First-principles data

Task: estimate the r²SCAN result for Al2CuPtRu2 in No. 123.
Answer: electronic density of states near the Fermi level (within about 0.4 eV) 0.787 states/eV per atom

Task: estimate the r²SCAN result for a neutral zinc-site vacancy (V_Zn) (4-fold site) in Zn3AgAu4Sr2 in No. 115 (30-atom cell, from the pure elements).
Answer: E_form 0.74 eV

Task: estimate the PBEsol result for Pt4Co5 in No. 139.
Answer: lowest ω_opt(Γ) (< 0 if imaginary) 91.23 cm⁻¹

Q: What does HSE06 give for a neutral As vacancy (site 3 of 5) in In7GaP3As5 in P1 (32-atom cell)?
A: The calculated widest DOS gap near the Fermi level E_F is 0.625 eV and the calculated occupied-unoccupied gap is 0.000 eV.

Task: estimate the r²SCAN result for a Bi2MgSr2(1 1 0) slab in No. 36 (9.4 Å film).
Answer: valence band maximum below the vacuum level 3.16 eV

Task: estimate the r²SCAN result for a La2GdO3(10-10) slab in No. 164 (6.1 Å film).
Answer: net magnetization 1.18 μB per atom

Task: estimate the HSE06 result for substitutional silicon on the gallium site (Si_Ga) (site 1 of 3) in Al4Ga3P6As in No. 8 (1 in 9).
Answer: calculated widest DOS gap near the Fermi level E_F 2.054 eV and calculated occupied-unoccupied gap 0.000 eV

Q: What does HSE06 give for a CuRh4Zr5(1 1 0) slab in No. 123 (7.0 Å film) (remark: doubtful: it includes the strain energy of another functional's geometry)?
A: The γ_surf is 1.51 J m⁻².

Q: What does mBEEF give for YAgSSe in R-3m?
A: The calculated widest DOS gap near the Fermi level E_F is 2.117 eV and the calculated occupied-unoccupied gap is 2.117 eV.

Task: estimate the HSE06 result for Mg4SnSb in P4/mmm (remark: doubtful).
Answer: electronic density of states near the Fermi level (within about 0.4 eV) 0.348 states/eV per atom

Task: estimate the r2SCAN+rVV10 result for substitutional bismuth on the lead site (Bi_Pb) (6-fold site) in Pb3O4 in No. 135 (1 in 12).
Answer: total spin moment m_s of the cell 0.998 Bohr magnetons and largest on-site spin moment 0.147 Bohr magnetons

Task: estimate the PBEsol result for Al3Cu2Co2 in No. 8.
Answer: electronic density of states near the Fermi level (within about 0.4 eV) 0.581 states/eV per atom, spin polarization near E_F -33.07 % and largest on-site spin moment 0.861 Bohr magnetons

Q: What does SCAN give for a neutral rhodium-on-zirconium antisite (Rh_Zr) in NiRhZrMg in No. 216 (32-atom cell, from the pure elements) (remark: doubtful: it includes the strain energy of another functional's geometry)?
A: The E_form is 1.98 eV.

Task: estimate the HSE06 result for a NbScSi(1 0 0) slab in No. 129 (9.6 Å film) (remark: doubtful: it includes the strain energy of another functional's geometry).
Answer: γ_surf 2.12 J m⁻²

Task: estimate the r²SCAN result for a Nb2ScO6(0 0 1) slab in No. 14 (5.7 Å film).
Answer: average nearest-neighbour interatomic distance 1.923 angstrom, slab thickness d between the centres of the outermost atoms 4.490 angstrom and minimum atomic pair distance r_min 1.809 angstrom

Q: What does HISS give for a (10-10) thin film of Al3Co2RhHf3 (about 12 Å thick (on the ordered crystal's own axes), with Nb for the outermost Hf)?
A: The calculated bandgap is 0.00 eV.

Q: What does TM give for an InPdBa(1 1 0) slab in No. 12 (8.8 Å film)?
A: The E_vac − E_F is 3.47 eV.

Q: What does HSE06 give for the (010) surface of Sc2In2GaN5 in Immm (4.6 Å film)?
A: The γ_surf is 0.93 J m⁻².

Q: What does HSE06 give for Cd4ZnBeTe6 in No. 8?
A: The crystallographic density D_x is 5.642 g/cm3, the average nearest-neighbour interatomic distance is 2.631 angstrom, the unit-cell parameter a is 7.741 angstrom, the b lattice parameter is 13.40 angstrom, the c-axis length is 7.317 angstrom and the ∠(a, c) of the conventional cell is 90.03 deg.

Task: estimate the PBEsol result for a Zn2AuLa(0 0 1) slab in No. 63 (6.8 Å film).
Answer: E_vac − E_F 3.95 eV

Q: What does PBEsol give for substitutional boron on the carbon site (B_C) (next to 3 Hf and 3 Nb) in Ti3Nb2Hf2C7 in No. 166 (14.3% B)?
A: The electronic density of states near the Fermi level (within about 0.4 eV) is 0.236 states/eV per atom.

Task: estimate the HSE06 result for K2SiAsP in No. 46 (remark: doubtful: it includes the strain energy of another functional's geometry).
Answer: excess enthalpy over a mechanical mixture of Ibam K2SiP2 and Ibam K2SiAs2 2.832 meV per atom

Q: What does MEAM (force field) give for a Ni4Co3Fe(11-20) slab in No. 160 (4.9 Å film)?
A: The γ_surf is 2.06 J m⁻².

Task: estimate the PBEsol result for ScLaO2S in No. 63.
Answer: volume 16.7 Å^3/atom

Q: What does r²SCAN give for NiTa3S6 in No. 182?
A: The electronic density of states near the Fermi level (within about 0.4 eV) is 0.358 states/eV per atom, the spin polarization near E_F is 7.66 % and the largest on-site spin moment is 1.173 Bohr magnetons.

Task: estimate the PBEsol result for substitutional mercury on the gold site (Hg_Au) in AuFrSe in No. 63 (25% Hg) (remark: doubtful).
Answer: calculated widest DOS gap near the Fermi level E_F 0.508 eV

Task: estimate the HSE06 result for a HfO2(1 0 0) slab in No. 31 (8.5 Å film).
Answer: conduction band minimum below the vacuum level 1.70 eV
In the lab, HfO2 (phase not stated) shows an electron affinity of 2.7 eV.

Task: estimate the SCAN+rVV10 result for a MgBa2As2(1 0 0) slab in No. 36 (6.8 Å film).
Answer: conduction band minimum below the vacuum level 3.03 eV

Task: estimate the LDA result for B substituting for N (site 1 of 2) in IrN2 in P21/c (1 in 24) (remark: doubtful: it includes the strain energy of another functional's geometry).
Answer: ΔE_sub 0.76 eV

Q: What does PBEsol give for a KN3(11-20) slab in No. 166 (4.1 Å film)?
A: The conduction band minimum below the vacuum level is 1.10 eV.

Task: estimate the HSE06 result for substitutional zinc on the silver site (Zn_Ag) (next to 12 Ag) in Ag7Rh in No. 225 (14.3% Zn).
Answer: electronic density of states near the Fermi level (within about 0.4 eV) 0.294 states/eV per atom

Task: estimate the r2SCAN+SOC result for an InAuPt2La3Mg2(0 1 0) slab in No. 38 (6.6 Å film) (remark: doubtful: it includes the strain energy of another functional's geometry).
Answer: γ_surf 1.16 J m⁻²